Computed values

r²SCAN+rVV10 run on non-crystalline As38Te15Se47 (remark: a learned potential made the glass) finished: density = 4.666 g/cm³, Young's modulus = 15.8 GPa, mean coordination = 2.39, mean bond length = 2.484 Å, formation energy = 0.00146 eV/atom
r²SCAN+rVV10 run on amorphous B38Zn29Al24Zr9 oxide (remark: a learned potential made the glass) finished: density = 3.674 g/cm³, Young's modulus = 87.8 GPa, mean coordination of the cations = 4.16, mean bond length = 1.790 Å, formation energy = -2.59 eV/atom